DFT results

According to DFT-PBEsol, the neutral point defect V(Zn) (site 4 of 5) in CaZn5O6 [P3m1, #156] (calculated in a cell of 36 atoms) has a mean outward shift of the defect site's first shell of neighbours of 0.305 Å and a largest shift of a host atom of 0.313 Å.
At the DFT-PBEsol level, the neutral point defect Sn(Ge) in ordered Cu3Sn0.5Ge0.5 [Pmm2, #25] (calculated in a cell of 32 atoms) shows a mean outward shift of the defect site's first shell of neighbours of 0.063 Å and a largest shift of a host atom of 0.077 Å.
According to DFT-PBE, a neutral Al vacancy (14-fold site) in IrCo2Ni3Al6 [I4/mmm] (24-atom cell) has a mean outward shift of the defect site's first shell of neighbours of -0.026 Å and a largest shift of a host atom of 0.086 Å.
At the DFT-PBEsol level, the neutral point defect As(Ga) in In3Ga3PAs5 [R3, #146] (calculated in a cell of 24 atoms) shows a mean outward shift of the defect site's first shell of neighbours of 0.113 Å and a largest shift of a host atom of 0.153 Å.
At the DFT-PBE level, the neutral point defect V(Ti) in cubic perovskite strontium titanium trioxide (calculated in a cell of 40 atoms) shows a mean outward shift of the defect site's first shell of neighbours of 0.093 Å and a largest shift of a host atom of 0.125 Å.
According to DFT (LDA), the neutral point defect V(Li) (site 1 of 2) in trilithium hexafluoroferrate [P-31m, #162] (calculated in a cell of 30 atoms) has a mean outward shift of the defect site's first shell of neighbours of 0.144 Å and a largest shift of a host atom of 0.162 Å.
According to DFT-PBE, the neutral point defect V(O) (site 1 of 2) in barium zirconium oxide [P4/mmm, #123] ((001)-oriented, in-plane biaxial strain of +1.5%, supercell size 30 atoms) has a mean outward shift of the defect site's first shell of neighbours of 0.042 Å and a largest shift of a host atom of 0.047 Å.
At the DFT-PBEsol level, the neutral point defect Sn(Ge) (next to 3 S and 3 Se) in SnGe2SSe2 [P3m1, #156] (calculated in a cell of 24 atoms) shows a mean outward shift of the defect site's first shell of neighbours of 0.078 Å and a largest shift of a host atom of 0.107 Å.
According to DFT-PBEsol, the neutral point defect V(Ta) in TiTaNbC3 [P3m1, #156] (calculated in a cell of 24 atoms) has a mean outward shift of the defect site's first shell of neighbours of 0.042 Å and a largest shift of a host atom of 0.072 Å.
According to DFT-PBE, the neutral point defect V(Ti) (site 2 of 2) in BST 50/50 [R3m, #160] (calculated in a cell of 30 atoms) has a mean outward shift of the defect site's first shell of neighbours of 0.327 Å and a largest shift of a host atom of 0.407 Å.
According to DFT-PBEsol, the neutral point defect Vac(O) (site 6 of 8) in sodium trivanadate [P2_1/m, #11] (calculated in a cell of 48 atoms) has a mean outward shift of the defect site's first shell of neighbours of 0.528 Å and a largest shift of a host atom of 0.531 Å.
According to DFT-PBE, the neutral point defect V(O) in Ba2ZrTiO6 [Fm-3m, #225] (calculated in a cell of 30 atoms) has a mean outward shift of the defect site's first shell of neighbours of 0.096 Å and a largest shift of a host atom of 0.106 Å.
According to DFT-PBEsol, the neutral point defect Mg(Ta) in MgTaNbO6 [P-42_1m, #113] (calculated in a cell of 36 atoms) has a mean outward shift of the defect site's first shell of neighbours of 0.071 Å and a largest shift of a host atom of 0.163 Å.
At the DFT (r2SCAN) level, the neutral point defect In(Sb) (site 3 of 4) in Al2InGa3Sb6 [Cm, #8] (calculated in a cell of 36 atoms) shows a mean outward shift of the defect site's first shell of neighbours of -0.011 Å and a largest shift of a host atom of 0.072 Å.
According to DFT (r2SCAN), the neutral point defect Cu(Sb) in Cu3SbSe4 [I-42m, #121] (calculated in a cell of 32 atoms) has a mean outward shift of the defect site's first shell of neighbours of -0.209 Å and a largest shift of a host atom of 0.212 Å.
At the DFT (r2SCAN) level, a neutral Cd vacancy (site 1 of 4) in Cd4Hg2SSe5 [Cm] (36-atom cell) shows a mean outward shift of the defect site's first shell of neighbours of -0.216 Å and a largest shift of a host atom of 0.273 Å.
At the DFT (LDA) level, the neutral point defect V(Mo) in A15 trimolybdenum silicide [Pm-3n, #223] (calculated in a cell of 32 atoms) shows a mean outward shift of the defect site's first shell of neighbours of -0.041 Å and a largest shift of a host atom of 0.139 Å.
According to rev-vdW-DF2, the neutral point defect Ge(Se) (next to 3 Ge) in GeSb2Se4 [R3m, #160] (calculated in a cell of 28 atoms) has a mean outward shift of the defect site's first shell of neighbours of -0.093 Å and a largest shift of a host atom of 0.139 Å.
At the DFT-PBE level, the neutral point defect V(N) in ordered Ta0.5Nb0.5N [P-6m2, #187] (calculated in a cell of 36 atoms) shows a mean outward shift of the defect site's first shell of neighbours of 0.011 Å and a largest shift of a host atom of 0.014 Å.
At the PBE+D3(BJ) level, the neutral point defect V(Bi) (site 2 of 5) in Bi5SbTe6 [P3m1, #156] (calculated in a cell of 36 atoms) shows a mean outward shift of the defect site's first shell of neighbours of 0.003 Å and a largest shift of a host atom of 0.238 Å.
At the DFT-PBE level, the neutral point defect V(Pd) in iron palladium [R-3m, #166] (calculated in a cell of 32 atoms) shows a mean outward shift of the defect site's first shell of neighbours of -0.051 Å and a largest shift of a host atom of 0.056 Å.
At the DFT-PBEsol level, the neutral point defect V(Tl) in Cu2TlTe2 [I4/mmm, #139] (calculated in a cell of 25 atoms) shows a mean outward shift of the defect site's first shell of neighbours of -0.013 Å and a largest shift of a host atom of 0.091 Å.
According to DFT-PBE, a neutral Cd vacancy in CdSnO3 [C2/m] (30-atom cell) has a mean outward shift of the defect site's first shell of neighbours of 0.116 Å and a largest shift of a host atom of 0.576 Å.
At the DFT-PBEsol level, the neutral point defect V(Ba) (site 1 of 3) in Ba3CdF8 [Pm, #6] (calculated in a cell of 24 atoms) shows a mean outward shift of the defect site's first shell of neighbours of 0.219 Å and a largest shift of a host atom of 0.365 Å.
According to PBE+D3(BJ), the neutral point defect V(W) in WMoO2S2 [P-6m2, #187] (calculated in a cell of 24 atoms) has a mean outward shift of the defect site's first shell of neighbours of -0.081 Å and a largest shift of a host atom of 0.087 Å.
According to DFT-PBE, a neutral Ni vacancy in Ni2B [I4/mcm] (24-atom cell) has a mean outward shift of the defect site's first shell of neighbours of -0.031 Å and a largest shift of a host atom of 0.139 Å.
At the DFT-PBE level, the neutral point defect V(Pt) in Mo6PtAl [Pm-3, #200] (calculated in a cell of 32 atoms) shows a mean outward shift of the defect site's first shell of neighbours of -0.059 Å and a largest shift of a host atom of 0.060 Å.
According to DFT (r2SCAN), a neutral Mg-on-V antisite in MgV2O6 [C2/m] (27-atom cell) has a mean outward shift of the defect site's first shell of neighbours of -0.017 Å and a largest shift of a host atom of 0.991 Å.
At the DFT-PBE level, the neutral point defect V(Al) (next to 8 Al and 4 Co) in CoAl5 [P2/m, #10] (+2% equibiaxial strain in (001) ∥ cubic {111}, supercell size: 24 atoms) shows a mean outward shift of the defect site's first shell of neighbours of -0.046 Å and a largest shift of a host atom of 0.522 Å.
At the DFT-PBEsol level, the neutral point defect V(In) in indium monoarsenide [P3m1, #156] ((0001)-oriented, in-plane biaxial strain of +2%, supercell size 36 atoms) shows a mean outward shift of the defect site's first shell of neighbours of -0.240 Å and a largest shift of a host atom of 0.414 Å.
At the DFT-PBEsol level, the neutral point defect B(P) in boron monophosphide [Imm2, #44] ((110)-oriented, in-plane biaxial strain of -1.2%, supercell size 32 atoms) shows a mean outward shift of the defect site's first shell of neighbours of -0.141 Å and a largest shift of a host atom of 0.141 Å.
According to PBE+D3(BJ), the neutral point defect V(Ga) (site 2 of 2) in ε-gallium monoselenide (calculated in a cell of 32 atoms) has a mean outward shift of the defect site's first shell of neighbours of -0.589 Å and a largest shift of a host atom of 1.183 Å.